Relaxed structures from a DFT study of the etch step (*O)Si(OH)3 + H2O(g) → *OH + Si(OH)4(g) (H2O breaking the last Si-O back bond, with a neighbouring group of the surface as the proton's relay; once the site has reacted with 2 H2O) on amorphous Si2N2O with 1.7 NH2, 3.4 OH and 3.4 NH per nm²

They can include metastable forms, forms that only their symmetry keeps from distorting, and reference structures, such as a clean host or a free molecule. Many lattices were held, and may come from another functional. Learned potentials proposed many of the starting structures, and made any amorphous part.

A slab (27 H, 37 N, 21 O and 35 Si atoms), relaxed in r2SCAN+rVV10 with the first 43 atoms held:
120
Lattice="10.922 0 0 0.0679 10.7905 0 0 0 25" pbc="T T F"
H 0.708 9.594 6
H 10.115 7.177 6.79
N 0.896 10.101 6.853
H 7.609 5.787 6.981
H 4.85 7.588 7.139
H 3.106 3.447 7.18
H 0.412 4.178 7.151
H 6.426 8.573 7.28
H 3.903 5.499 7.486
H 7.761 3.693 7.649
O 9.733 1.228 7.785
H 4.053 0.94 7.923
N 7.094 8.241 7.956
Si 10.594 10.637 7.956
N 2.712 3.195 8.079
Si 4.576 6.609 8.206
Si 7.427 6.565 8.23
Si 10.137 7.73 8.165
N 9.49 9.339 8.226
N 7.232 0.273 8.261
Si 1.631 9.395 8.302
H 3.095 9.39 8.338
N 7.762 3.069 8.437
Si 1.142 3.917 8.402
H 6.286 0.528 8.525
Si 8.35 1.501 8.583
N 0.922 7.84 8.628
Si 3.59 1.934 8.909
Si 7.85 9.495 8.861
N 6.018 6.035 9.082
N 8.939 6.819 9.06
N 0.775 10.541 9.269
N 3.588 7.161 9.469
O 0.424 2.97 9.571
N 1.164 5.246 9.554
Si 1.85 6.815 9.665
O 4.874 2.335 9.835
O 2.588 1.441 10.069
Si 8.107 3.356 10.133
N 8.503 1.684 10.305
N 9.365 4.446 10.44
Si 9.002 6.091 10.548
Si 0.161 4.258 10.594
Si 1.454 0.444 10.609
N 7.674 9.652 10.606
Si 6.16 5.458 10.732
N 6.686 3.822 10.952
Si 7.767 0.527 11.239
Si 3.832 7.172 11.186
Si 5.57 2.557 11.287
O 10.346 6.605 11.279
N 2.102 7.264 11.344
O 2.455 10.044 11.267
N 7.523 6.285 11.417
O 4.791 5.881 11.498
N 0.419 1.039 11.884
N 6.259 1.088 11.93
O 4.393 8.375 12.124
Si 1.813 8.79 12.065
N 0.141 9.115 12.082
O 4.63 3.331 12.336
N 0.428 4.021 12.316
Si 7.962 9.201 12.314
Si 10.439 7.635 12.544
N 8.783 10.741 12.548
Si 10.459 10.613 12.689
Si 0.82 2.415 12.868
N 8.839 7.912 12.947
Si 8.01 6.4 13.06
N 2.436 2.219 13.311
Si 5.901 0.169 13.405
N 6.616 9.326 13.372
Si 3.676 3.351 13.613
Si 10.82 5.083 13.707
N 0.418 6.749 13.679
N 2.327 8.697 13.712
Si 4.005 8.972 13.65
N 9.069 5.222 13.822
N 4.314 10.687 13.758
O 3.215 4.831 14.074
O 10.871 2.154 14.254
O 10.668 10.481 14.326
Si 3.202 1.102 14.415
H 7.606 1.089 14.358
N 7.002 6.551 14.418
O 6.679 0.98 14.629
Si 6.48 8.19 14.745
Si 1.408 7.679 14.761
N 4.233 2.402 14.94
N 4.798 8.209 14.932
N 0.694 4.562 15.135
H 5.188 2.296 15.249
Si 0.29 0.894 15.251
Si 8.148 5.538 15.293
H 4.284 7.471 15.406
H 10.832 9.139 15.447
N 1.967 0.625 15.487
Si 2.321 5.029 15.459
H 0.385 3.704 15.566
N 2.386 6.699 15.773
O 7.446 4.223 15.926
O 0.47 8.456 15.857
O 7.315 8.747 16.025
H 2.242 10.743 16.217
H 3.379 3.357 16.343
H 9.77 6.932 16.323
H 7.316 1.18 16.433
N 8.938 6.388 16.545
H 7.878 8.073 16.455
O 10.519 1.023 16.688
O 2.965 4.183 16.691
H 9.566 1.227 16.784
H 2.264 6.943 16.751
O 7.89 1.756 16.968
Si 7.326 3.267 17.228
H 9.067 5.89 17.419
H 5.142 3.824 17.533
O 5.771 3.103 17.653
O 8.288 3.957 18.348
H 8.447 3.475 19.162

A slab (27 H, 37 N, 21 O and 35 Si atoms), relaxed in r2SCAN+rVV10 with the first 43 atoms held:
120
Lattice="10.922 0 0 0.0679 10.7905 0 0 0 25" pbc="T T F"
H 0.708 9.594 6
H 10.115 7.177 6.79
N 0.896 10.101 6.853
H 7.609 5.787 6.981
H 4.85 7.588 7.139
H 3.106 3.447 7.18
H 0.412 4.178 7.151
H 6.426 8.573 7.28
H 3.903 5.499 7.486
H 7.761 3.693 7.649
O 9.733 1.228 7.785
H 4.053 0.94 7.923
N 7.094 8.241 7.956
Si 10.594 10.637 7.956
N 2.712 3.195 8.079
Si 4.576 6.609 8.206
Si 7.427 6.565 8.23
Si 10.137 7.73 8.165
N 9.49 9.339 8.226
N 7.232 0.273 8.261
Si 1.631 9.395 8.302
H 3.095 9.39 8.338
N 7.762 3.069 8.437
Si 1.142 3.917 8.402
H 6.286 0.528 8.525
Si 8.35 1.501 8.583
N 0.922 7.84 8.628
Si 3.59 1.934 8.909
Si 7.85 9.495 8.861
N 6.018 6.035 9.082
N 8.939 6.819 9.06
N 0.775 10.541 9.269
N 3.588 7.161 9.469
O 0.424 2.97 9.571
N 1.164 5.246 9.554
Si 1.85 6.815 9.665
O 4.874 2.335 9.835
O 2.588 1.441 10.069
Si 8.107 3.356 10.133
N 8.503 1.684 10.305
N 9.365 4.446 10.44
Si 9.002 6.091 10.548
Si 0.161 4.258 10.594
Si 1.455 0.442 10.609
N 7.679 9.65 10.607
Si 6.159 5.458 10.731
N 6.685 3.82 10.952
Si 7.765 0.526 11.237
Si 3.831 7.172 11.186
Si 5.566 2.557 11.29
O 10.346 6.609 11.276
N 2.102 7.265 11.344
O 2.456 10.042 11.267
N 7.521 6.287 11.414
O 4.79 5.88 11.498
N 0.429 1.041 11.891
N 6.253 1.079 11.922
O 4.389 8.375 12.126
Si 1.814 8.791 12.069
N 0.141 9.119 12.088
N 0.44 4.019 12.311
Si 7.963 9.198 12.314
O 4.637 3.331 12.351
Si 10.437 7.638 12.542
N 8.782 10.743 12.55
Si 10.461 10.619 12.691
Si 0.841 2.418 12.871
N 8.837 7.909 12.948
Si 8.01 6.393 13.057
N 2.452 2.223 13.337
Si 5.9 0.155 13.395
N 6.615 9.313 13.368
Si 3.696 3.351 13.642
Si 10.82 5.088 13.693
N 0.419 6.752 13.674
N 2.325 8.697 13.716
Si 4.004 8.963 13.656
N 9.073 5.216 13.797
N 4.319 10.679 13.771
O 3.227 4.821 14.118
H 7.643 1.028 14.287
O 10.889 2.157 14.257
O 10.665 10.493 14.333
Si 3.223 1.104 14.436
N 7.01 6.532 14.424
O 6.719 0.971 14.592
Si 6.481 8.172 14.745
Si 1.401 7.678 14.763
N 4.799 8.189 14.928
N 4.273 2.394 14.956
N 0.671 4.57 15.128
H 5.245 2.284 15.206
Si 0.307 0.899 15.251
Si 8.176 5.526 15.288
H 4.289 7.446 15.4
H 10.832 9.154 15.419
N 1.98 0.625 15.502
H 0.388 3.681 15.51
Si 2.296 5.021 15.48
N 2.366 6.696 15.778
O 0.457 8.469 15.845
O 7.561 4.176 15.943
O 7.32 8.741 16.017
H 7.281 1.263 16.233
H 9.744 7.016 16.245
H 2.244 10.726 16.219
H 3.44 3.447 16.482
N 8.971 6.411 16.516
H 7.859 8.065 16.474
H 9.531 1.088 16.723
O 10.513 1.051 16.685
O 2.84 4.171 16.743
H 2.272 6.947 16.757
O 7.897 1.667 16.877
Si 7.752 3.247 17.264
H 9.243 5.883 17.339
H 9.888 3.066 17.912
O 9.121 3.63 18.06
O 6.444 3.571 18.163
H 6.341 3.1 18.993

A slab (27 H, 37 N, 21 O and 35 Si atoms), relaxed in r2SCAN+rVV10 with the first 43 atoms held:
120
Lattice="10.922 0 0 0.0679 10.7905 0 0 0 25" pbc="T T F"
H 0.708 9.594 6
H 10.115 7.177 6.79
N 0.896 10.101 6.853
H 7.609 5.787 6.981
H 4.85 7.588 7.139
H 3.106 3.447 7.18
H 0.412 4.178 7.151
H 6.426 8.573 7.28
H 3.903 5.499 7.486
H 7.761 3.693 7.649
O 9.733 1.228 7.785
H 4.053 0.94 7.923
N 7.094 8.241 7.956
Si 10.594 10.637 7.956
N 2.712 3.195 8.079
Si 4.576 6.609 8.206
Si 7.427 6.565 8.23
Si 10.137 7.73 8.165
N 9.49 9.339 8.226
N 7.232 0.273 8.261
Si 1.631 9.395 8.302
H 3.095 9.39 8.338
N 7.762 3.069 8.437
Si 1.142 3.917 8.402
H 6.286 0.528 8.525
Si 8.35 1.501 8.583
N 0.922 7.84 8.628
Si 3.59 1.934 8.909
Si 7.85 9.495 8.861
N 6.018 6.035 9.082
N 8.939 6.819 9.06
N 0.775 10.541 9.269
N 3.588 7.161 9.469
O 0.424 2.97 9.571
N 1.164 5.246 9.554
Si 1.85 6.815 9.665
O 4.874 2.335 9.835
O 2.588 1.441 10.069
Si 8.107 3.356 10.133
N 8.503 1.684 10.305
N 9.365 4.446 10.44
Si 9.002 6.091 10.548
Si 0.161 4.258 10.594
Si 1.456 0.441 10.609
N 7.65 9.668 10.599
Si 6.16 5.458 10.729
N 6.686 3.825 10.948
Si 3.829 7.164 11.182
Si 7.778 0.54 11.263
Si 5.568 2.568 11.292
O 10.349 6.597 11.278
N 2.1 7.253 11.343
O 2.457 10.034 11.253
N 7.523 6.282 11.418
O 4.792 5.878 11.497
N 0.429 1.036 11.889
N 6.292 1.137 12
O 4.388 8.369 12.111
Si 1.814 8.784 12.055
N 0.147 9.11 12.075
O 4.618 3.358 12.318
N 0.42 4.02 12.321
Si 7.967 9.196 12.288
Si 10.445 7.633 12.539
N 8.803 10.714 12.53
Si 10.468 10.608 12.69
Si 0.828 2.415 12.871
N 8.844 7.911 12.933
Si 8.013 6.404 13.058
N 2.447 2.227 13.308
N 6.602 9.313 13.322
Si 5.911 0.16 13.419
Si 3.688 3.355 13.612
Si 3.995 8.978 13.625
Si 10.816 5.084 13.715
N 0.419 6.746 13.679
N 2.324 8.691 13.702
N 4.3 10.684 13.695
N 9.064 5.242 13.856
O 3.225 4.829 14.087
O 10.893 2.152 14.263
O 10.691 10.478 14.326
Si 3.218 1.095 14.39
N 7.009 6.594 14.416
Si 6.459 8.207 14.697
O 6.66 0.746 14.789
Si 1.414 7.675 14.755
N 4.267 2.385 14.91
N 4.787 8.226 14.917
N 0.692 4.564 15.144
Si 0.317 0.89 15.251
H 5.195 2.278 15.292
Si 8.171 5.646 15.326
H 7.032 10.763 15.307
H 4.276 7.485 15.392
H 10.871 9.164 15.426
N 1.996 0.618 15.474
Si 2.321 5.024 15.464
H 0.392 3.694 15.557
N 2.389 6.696 15.774
O 0.481 8.463 15.849
H 7.596 1.604 15.926
O 7.282 8.88 15.946
O 7.402 4.437 16.061
H 2.279 10.741 16.207
H 9.832 7.069 16.274
H 3.378 3.353 16.362
H 7.917 8.28 16.388
N 8.984 6.561 16.518
O 10.558 1.006 16.694
O 8.039 1.947 16.734
O 2.955 4.174 16.699
H 2.264 6.946 16.749
H 9.624 1.305 16.757
Si 7.394 3.348 17.252
H 9.094 6.119 17.424
O 5.859 3.047 17.684
H 5.209 3.758 17.665
O 8.332 3.958 18.433
H 8.527 3.413 19.198

A slab (29 H, 37 N, 22 O and 35 Si atoms), relaxed in r2SCAN+rVV10 with the first 43 atoms held:
123
Lattice="10.922 0 0 0.0679 10.7905 0 0 0 27.5" pbc="T T F"
H 0.708 9.594 6
H 10.115 7.177 6.79
N 0.896 10.101 6.853
H 7.609 5.787 6.981
H 4.85 7.588 7.139
H 3.106 3.447 7.18
H 0.412 4.178 7.151
H 6.426 8.573 7.28
H 3.903 5.499 7.486
H 7.761 3.693 7.649
O 9.733 1.228 7.785
H 4.053 0.94 7.923
N 7.094 8.241 7.956
Si 10.594 10.637 7.956
N 2.712 3.195 8.079
Si 4.576 6.609 8.206
Si 7.427 6.565 8.23
Si 10.137 7.73 8.165
N 9.49 9.339 8.226
N 7.232 0.273 8.261
Si 1.631 9.395 8.302
H 3.095 9.39 8.338
N 7.762 3.069 8.437
Si 1.142 3.917 8.402
H 6.286 0.528 8.525
Si 8.35 1.501 8.583
N 0.922 7.84 8.628
Si 3.59 1.934 8.909
Si 7.85 9.495 8.861
N 6.018 6.035 9.082
N 8.939 6.819 9.06
N 0.775 10.541 9.269
N 3.588 7.161 9.469
O 0.424 2.97 9.571
N 1.164 5.246 9.554
Si 1.85 6.815 9.665
O 4.874 2.335 9.835
O 2.588 1.441 10.069
Si 8.107 3.356 10.133
N 8.503 1.684 10.305
N 9.365 4.446 10.44
Si 9.002 6.091 10.548
Si 0.161 4.258 10.594
Si 1.456 0.441 10.61
N 7.68 9.653 10.602
Si 6.16 5.46 10.733
N 6.685 3.821 10.953
Si 7.765 0.527 11.237
Si 3.827 7.167 11.187
Si 5.564 2.561 11.29
O 10.346 6.609 11.277
N 2.099 7.264 11.344
O 2.457 10.043 11.271
N 7.522 6.29 11.417
O 4.789 5.878 11.499
N 0.427 1.041 11.89
N 6.25 1.081 11.925
O 4.379 8.366 12.136
Si 1.814 8.79 12.072
N 0.141 9.12 12.083
O 4.633 3.334 12.349
N 0.444 4.02 12.31
Si 7.964 9.192 12.301
Si 10.441 7.638 12.544
N 8.777 10.74 12.552
Si 10.46 10.617 12.688
Si 0.84 2.418 12.872
N 8.842 7.913 12.948
Si 8.023 6.397 13.059
N 2.452 2.218 13.337
N 6.601 9.291 13.337
Si 5.888 0.135 13.377
Si 3.696 3.348 13.644
Si 10.821 5.09 13.692
N 0.419 6.755 13.677
N 2.318 8.692 13.722
Si 3.993 8.952 13.665
N 9.077 5.213 13.781
N 4.314 10.667 13.776
O 3.23 4.817 14.122
H 7.647 0.979 14.271
O 10.886 2.154 14.256
O 10.658 10.489 14.329
Si 3.219 1.1 14.437
N 7.027 6.531 14.435
O 6.732 0.897 14.601
Si 6.477 8.156 14.72
Si 1.393 7.678 14.779
N 4.276 2.384 14.949
N 4.802 8.185 14.94
N 0.673 4.569 15.125
Si 0.3 0.894 15.247
H 5.243 2.291 15.224
Si 8.158 5.464 15.273
H 4.302 7.441 15.423
H 10.823 9.142 15.447
N 1.973 0.625 15.504
H 0.368 3.701 15.537
Si 2.297 5.02 15.482
O 7.604 4.044 15.824
N 2.37 6.694 15.782
O 0.479 8.485 15.869
O 7.379 8.712 15.973
H 7.236 1.317 16.188
H 7.25 9.639 16.198
H 2.233 10.719 16.217
H 3.427 3.439 16.508
H 9.239 7.189 16.467
N 8.861 6.259 16.608
O 10.488 1.031 16.676
H 9.505 1.056 16.706
O 2.833 4.172 16.75
H 2.266 6.936 16.762
O 7.834 1.609 16.904
Si 7.807 3.218 17.232
H 9.49 5.696 17.173
H 7.172 6.486 17.555
H 9.965 2.895 17.758
O 6.246 6.269 17.81
O 9.276 3.564 17.854
O 6.599 3.577 18.225
H 6.314 4.516 18.205
H 5.984 6.944 18.442

A slab (29 H, 37 N, 22 O and 35 Si atoms), relaxed in r2SCAN+rVV10 with the first 43 atoms held:
123
Lattice="10.922 0 0 0.0679 10.7905 0 0 0 27.5" pbc="T T F"
H 0.708 9.594 6
H 10.115 7.177 6.79
N 0.896 10.101 6.853
H 7.609 5.787 6.981
H 4.85 7.588 7.139
H 3.106 3.447 7.18
H 0.412 4.178 7.151
H 6.426 8.573 7.28
H 3.903 5.499 7.486
H 7.761 3.693 7.649
O 9.733 1.228 7.785
H 4.053 0.94 7.923
N 7.094 8.241 7.956
Si 10.594 10.637 7.956
N 2.712 3.195 8.079
Si 4.576 6.609 8.206
Si 7.427 6.565 8.23
Si 10.137 7.73 8.165
N 9.49 9.339 8.226
N 7.232 0.273 8.261
Si 1.631 9.395 8.302
H 3.095 9.39 8.338
N 7.762 3.069 8.437
Si 1.142 3.917 8.402
H 6.286 0.528 8.525
Si 8.35 1.501 8.583
N 0.922 7.84 8.628
Si 3.59 1.934 8.909
Si 7.85 9.495 8.861
N 6.018 6.035 9.082
N 8.939 6.819 9.06
N 0.775 10.541 9.269
N 3.588 7.161 9.469
O 0.424 2.97 9.571
N 1.164 5.246 9.554
Si 1.85 6.815 9.665
O 4.874 2.335 9.835
O 2.588 1.441 10.069
Si 8.107 3.356 10.133
N 8.503 1.684 10.305
N 9.365 4.446 10.44
Si 9.002 6.091 10.548
Si 0.161 4.258 10.594
Si 1.456 0.442 10.609
N 7.66 9.661 10.602
Si 6.156 5.457 10.727
N 6.684 3.824 10.951
Si 3.828 7.168 11.186
Si 7.769 0.538 11.255
Si 5.562 2.565 11.299
O 10.344 6.602 11.281
N 2.099 7.258 11.344
O 2.457 10.038 11.262
N 7.518 6.292 11.407
O 4.79 5.879 11.498
N 0.422 1.039 11.881
N 6.278 1.115 11.977
O 4.386 8.366 12.128
Si 1.814 8.787 12.064
N 0.143 9.115 12.076
O 4.626 3.351 12.345
N 0.437 4.016 12.315
Si 7.965 9.203 12.298
Si 10.442 7.64 12.54
N 8.792 10.727 12.539
Si 10.464 10.615 12.687
Si 0.836 2.407 12.871
N 8.84 7.915 12.944
Si 8.014 6.412 13.038
N 2.45 2.208 13.311
N 6.611 9.306 13.345
Si 5.911 0.164 13.432
Si 3.678 3.348 13.634
Si 3.995 8.973 13.649
Si 10.817 5.082 13.682
N 0.41 6.748 13.676
N 2.321 8.688 13.712
N 4.309 10.676 13.741
N 9.061 5.212 13.774
O 3.171 4.813 14.098
O 10.896 2.157 14.26
O 10.688 10.484 14.318
Si 3.219 1.098 14.423
N 7.004 6.534 14.413
Si 6.469 8.171 14.698
O 6.549 0.821 14.789
H 7.393 1.294 14.829
Si 1.397 7.68 14.765
N 4.798 8.199 14.929
N 4.246 2.403 14.95
N 0.62 4.598 15.161
Si 8.102 5.435 15.209
Si 0.306 0.892 15.258
H 5.197 2.288 15.273
H 4.286 7.454 15.398
H 10.852 9.167 15.431
N 1.983 0.62 15.493
Si 2.273 5.016 15.479
H 0.33 3.714 15.554
N 2.364 6.691 15.776
O 7.546 4.15 15.945
O 0.46 8.466 15.852
O 7.395 8.671 15.966
H 7.361 9.625 16.111
H 2.261 10.767 16.247
H 3.391 3.405 16.438
H 8.966 7.343 16.406
H 10.009 6.035 16.514
N 9.027 6.325 16.495
O 10.503 0.996 16.677
H 9.509 1.217 16.689
O 8.123 1.841 16.735
O 2.838 4.16 16.726
H 2.283 6.949 16.755
H 7.386 1.282 16.999
H 8.542 5.98 17.399
Si 7.857 3.443 17.462
H 9.991 2.765 17.771
O 9.46 3.555 17.924
O 6.525 2.782 18.22
O 7.593 5.038 18.25
H 6.012 3.445 18.69
H 7.956 5.023 19.142

A slab (29 H, 37 N, 22 O and 35 Si atoms), relaxed in r2SCAN+rVV10 with the first 43 atoms held:
123
Lattice="10.922 0 0 0.0679 10.7905 0 0 0 27.5" pbc="T T F"
H 0.708 9.594 6
H 10.115 7.177 6.79
N 0.896 10.101 6.853
H 7.609 5.787 6.981
H 4.85 7.588 7.139
H 3.106 3.447 7.18
H 0.412 4.178 7.151
H 6.426 8.573 7.28
H 3.903 5.499 7.486
H 7.761 3.693 7.649
O 9.733 1.228 7.785
H 4.053 0.94 7.923
N 7.094 8.241 7.956
Si 10.594 10.637 7.956
N 2.712 3.195 8.079
Si 4.576 6.609 8.206
Si 7.427 6.565 8.23
Si 10.137 7.73 8.165
N 9.49 9.339 8.226
N 7.232 0.273 8.261
Si 1.631 9.395 8.302
H 3.095 9.39 8.338
N 7.762 3.069 8.437
Si 1.142 3.917 8.402
H 6.286 0.528 8.525
Si 8.35 1.501 8.583
N 0.922 7.84 8.628
Si 3.59 1.934 8.909
Si 7.85 9.495 8.861
N 6.018 6.035 9.082
N 8.939 6.819 9.06
N 0.775 10.541 9.269
N 3.588 7.161 9.469
O 0.424 2.97 9.571
N 1.164 5.246 9.554
Si 1.85 6.815 9.665
O 4.874 2.335 9.835
O 2.588 1.441 10.069
Si 8.107 3.356 10.133
N 8.503 1.684 10.305
N 9.365 4.446 10.44
Si 9.002 6.091 10.548
Si 0.161 4.258 10.594
Si 1.454 0.445 10.609
N 7.682 9.654 10.605
Si 6.161 5.46 10.734
N 6.685 3.823 10.953
Si 7.77 0.531 11.247
Si 3.829 7.171 11.185
Si 5.564 2.562 11.291
O 10.347 6.606 11.274
N 2.1 7.262 11.343
O 2.457 10.042 11.262
N 7.524 6.288 11.424
O 4.794 5.885 11.504
N 0.427 1.041 11.888
N 6.257 1.089 11.929
O 4.384 8.374 12.126
Si 1.811 8.792 12.06
N 0.14 9.117 12.08
O 4.632 3.34 12.345
N 0.433 4.016 12.316
Si 7.973 9.195 12.303
Si 10.446 7.634 12.539
N 8.786 10.736 12.556
Si 10.468 10.618 12.696
Si 0.836 2.412 12.881
N 8.849 7.913 12.954
Si 8.02 6.405 13.066
N 2.452 2.213 13.329
N 6.61 9.306 13.342
Si 5.898 0.159 13.392
Si 3.693 3.343 13.64
Si 3.99 8.974 13.647
Si 10.818 5.072 13.7
N 0.421 6.737 13.668
N 2.317 8.698 13.709
N 9.066 5.22 13.826
N 4.313 10.68 13.753
O 3.204 4.812 14.107
O 10.882 2.156 14.258
O 10.693 10.489 14.328
H 7.656 0.789 14.444
Si 3.218 1.1 14.436
N 7.02 6.568 14.438
O 6.708 0.881 14.642
Si 6.457 8.186 14.71
Si 1.408 7.67 14.751
N 4.276 2.386 14.947
N 4.785 8.201 14.925
N 0.662 4.577 15.149
Si 0.3 0.908 15.274
H 5.232 2.281 15.26
Si 8.135 5.506 15.293
H 4.273 7.451 15.387
H 10.861 9.174 15.403
N 1.981 0.631 15.504
Si 2.296 5.018 15.483
H 0.305 3.775 15.649
N 2.376 6.696 15.77
O 0.43 8.439 15.822
H 7.73 2.178 15.977
O 7.319 8.702 16.016
H 9.931 7.038 16.071
O 7.581 4.337 16.168
H 2.196 0.055 16.31
H 7.18 9.618 16.29
N 9.103 6.554 16.446
H 3.388 3.407 16.49
O 10.519 0.996 16.696
O 2.881 4.2 16.747
H 2.303 6.959 16.748
H 9.585 1.332 16.804
H 8.503 7.301 16.815
O 8.101 2.012 16.851
H 9.379 5.88 17.206
H 5.929 4.294 17.646
Si 7.953 3.388 17.817
O 9.331 4.374 17.911
O 6.436 3.825 18.313
H 9.784 4.147 18.732
O 8.392 2.62 19.253
H 7.661 2.219 19.724

A slab (29 H, 37 N, 22 O and 35 Si atoms), relaxed in r2SCAN+rVV10 with the first 43 atoms held:
123
Lattice="10.922 0 0 0.0679 10.7905 0 0 0 27.5" pbc="T T F"
H 0.708 9.594 6
H 10.115 7.177 6.79
N 0.896 10.101 6.853
H 7.609 5.787 6.981
H 4.85 7.588 7.139
H 3.106 3.447 7.18
H 0.412 4.178 7.151
H 6.426 8.573 7.28
H 3.903 5.499 7.486
H 7.761 3.693 7.649
O 9.733 1.228 7.785
H 4.053 0.94 7.923
N 7.094 8.241 7.956
Si 10.594 10.637 7.956
N 2.712 3.195 8.079
Si 4.576 6.609 8.206
Si 7.427 6.565 8.23
Si 10.137 7.73 8.165
N 9.49 9.339 8.226
N 7.232 0.273 8.261
Si 1.631 9.395 8.302
H 3.095 9.39 8.338
N 7.762 3.069 8.437
Si 1.142 3.917 8.402
H 6.286 0.528 8.525
Si 8.35 1.501 8.583
N 0.922 7.84 8.628
Si 3.59 1.934 8.909
Si 7.85 9.495 8.861
N 6.018 6.035 9.082
N 8.939 6.819 9.06
N 0.775 10.541 9.269
N 3.588 7.161 9.469
O 0.424 2.97 9.571
N 1.164 5.246 9.554
Si 1.85 6.815 9.665
O 4.874 2.335 9.835
O 2.588 1.441 10.069
Si 8.107 3.356 10.133
N 8.503 1.684 10.305
N 9.365 4.446 10.44
Si 9.002 6.091 10.548
Si 0.161 4.258 10.594
Si 1.457 0.441 10.609
N 7.671 9.66 10.606
Si 6.16 5.461 10.73
N 6.684 3.825 10.951
Si 3.83 7.171 11.187
Si 7.769 0.536 11.251
Si 5.564 2.565 11.297
O 10.349 6.605 11.269
N 2.101 7.261 11.344
O 2.46 10.041 11.265
N 7.521 6.298 11.408
O 4.792 5.884 11.5
N 0.428 1.038 11.887
N 6.271 1.106 11.96
O 4.382 8.371 12.134
Si 1.816 8.789 12.064
N 0.144 9.116 12.071
O 4.628 3.346 12.349
N 0.431 4.008 12.313
Si 7.968 9.203 12.305
Si 10.443 7.638 12.53
N 8.791 10.736 12.548
Si 10.467 10.613 12.687
Si 0.839 2.406 12.876
N 8.847 7.917 12.945
Si 8.014 6.414 13.047
N 2.453 2.214 13.328
Si 5.915 0.166 13.425
N 6.617 9.311 13.356
Si 3.689 3.35 13.644
Si 10.792 5.075 13.675
N 0.406 6.736 13.662
N 2.315 8.688 13.718
Si 3.991 8.973 13.657
N 9.043 5.202 13.774
N 4.321 10.679 13.756
O 3.186 4.814 14.115
O 10.894 2.141 14.267
O 10.696 10.474 14.32
Si 3.232 1.103 14.432
N 6.999 6.551 14.402
H 7.551 1.136 14.552
O 6.633 0.887 14.724
Si 6.464 8.17 14.709
Si 1.387 7.664 14.753
N 4.789 8.202 14.937
N 4.265 2.403 14.959
N 0.612 4.579 15.134
Si 8.033 5.377 15.211
Si 0.32 0.878 15.261
H 5.231 2.308 15.25
H 4.283 7.447 15.395
H 10.822 9.151 15.404
N 1.998 0.608 15.492
H 0.331 3.682 15.503
Si 2.25 5.006 15.471
N 2.341 6.679 15.78
O 0.398 8.423 15.823
O 7.41 4.179 15.975
H 9.733 7.009 16.011
O 7.357 8.647 16.007
H 7.27 9.579 16.242
H 2.282 10.783 16.268
H 3.36 3.399 16.45
N 9.07 6.341 16.431
O 10.559 0.956 16.697
H 8.016 2.874 16.671
O 2.763 4.124 16.729
H 2.235 6.931 16.757
H 9.693 1.412 16.887
H 9.616 5.688 17.023
H 8.471 6.9 17.041
O 8.474 2.327 17.388
H 7.195 4.527 17.854
H 0.15 3.841 18.124
O 10.214 4.278 18.138
Si 8.881 3.407 18.561
O 7.681 4.491 18.702
O 9.259 2.638 19.934
H 8.642 1.984 20.269

A slab (29 H, 37 N, 22 O and 35 Si atoms), relaxed in r2SCAN+rVV10 with the first 43 atoms held:
123
Lattice="10.922 0 0 0.0679 10.7905 0 0 0 27.5" pbc="T T F"
H 0.708 9.594 6
H 10.115 7.177 6.79
N 0.896 10.101 6.853
H 7.609 5.787 6.981
H 4.85 7.588 7.139
H 3.106 3.447 7.18
H 0.412 4.178 7.151
H 6.426 8.573 7.28
H 3.903 5.499 7.486
H 7.761 3.693 7.649
O 9.733 1.228 7.785
H 4.053 0.94 7.923
N 7.094 8.241 7.956
Si 10.594 10.637 7.956
N 2.712 3.195 8.079
Si 4.576 6.609 8.206
Si 7.427 6.565 8.23
Si 10.137 7.73 8.165
N 9.49 9.339 8.226
N 7.232 0.273 8.261
Si 1.631 9.395 8.302
H 3.095 9.39 8.338
N 7.762 3.069 8.437
Si 1.142 3.917 8.402
H 6.286 0.528 8.525
Si 8.35 1.501 8.583
N 0.922 7.84 8.628
Si 3.59 1.934 8.909
Si 7.85 9.495 8.861
N 6.018 6.035 9.082
N 8.939 6.819 9.06
N 0.775 10.541 9.269
N 3.588 7.161 9.469
O 0.424 2.97 9.571
N 1.164 5.246 9.554
Si 1.85 6.815 9.665
O 4.874 2.335 9.835
O 2.588 1.441 10.069
Si 8.107 3.356 10.133
N 8.503 1.684 10.305
N 9.365 4.446 10.44
Si 9.002 6.091 10.548
Si 0.161 4.258 10.594
Si 1.453 0.446 10.608
N 7.679 9.65 10.61
Si 6.162 5.463 10.734
N 6.686 3.825 10.952
Si 7.769 0.528 11.241
Si 3.831 7.176 11.185
Si 5.562 2.567 11.29
O 10.347 6.606 11.273
N 2.101 7.265 11.342
O 2.456 10.044 11.26
N 7.525 6.291 11.422
O 4.795 5.89 11.502
N 0.421 1.04 11.884
N 6.255 1.088 11.918
O 4.389 8.38 12.124
Si 1.809 8.794 12.056
N 0.137 9.117 12.073
O 4.624 3.352 12.333
N 0.432 4.012 12.317
Si 7.97 9.201 12.318
Si 10.444 7.635 12.536
N 8.785 10.742 12.552
Si 10.464 10.617 12.691
Si 0.838 2.406 12.876
N 8.849 7.915 12.957
Si 8.018 6.407 13.065
N 2.455 2.207 13.306
Si 5.897 0.167 13.38
N 6.622 9.317 13.38
Si 3.686 3.349 13.63
Si 3.989 8.977 13.647
Si 10.816 5.074 13.696
N 0.418 6.739 13.666
N 2.314 8.702 13.704
N 9.066 5.22 13.816
N 4.319 10.681 13.752
O 3.2 4.816 14.108
O 10.893 2.148 14.266
O 10.691 10.485 14.323
H 7.625 1.033 14.438
Si 3.225 1.106 14.43
N 7.018 6.561 14.432
O 6.672 0.973 14.607
Si 1.404 7.675 14.744
Si 6.446 8.172 14.742
N 4.257 2.398 14.926
N 4.771 8.195 14.924
N 0.651 4.58 15.155
Si 0.315 0.89 15.271
Si 8.117 5.468 15.281
H 5.158 2.373 15.378
H 4.252 7.453 15.39
H 10.851 9.173 15.394
N 1.993 0.614 15.491
H 0.374 3.687 15.536
Si 2.293 5.018 15.483
N 2.365 6.699 15.764
O 0.415 8.436 15.814
H 9.925 7.056 16.028
H 6.397 0.433 16.15
O 7.27 8.623 16.089
O 7.623 4.316 16.191
H 2.227 0.088 16.326
N 9.076 6.607 16.408
H 3.445 3.485 16.628
H 8.446 7.402 16.64
H 6.982 9.412 16.603
O 10.567 0.966 16.708
H 2.309 6.965 16.741
H 8.202 2.978 16.798
O 2.841 4.229 16.778
H 9.671 1.35 16.918
O 6.383 0.224 17.114
H 6.265 3.566 17.116
O 8.306 2.093 17.275
H 9.339 6.114 17.258
O 5.819 2.823 17.582
Si 6.857 1.599 17.874
O 6.925 1.144 19.429
H 7.058 1.832 20.084
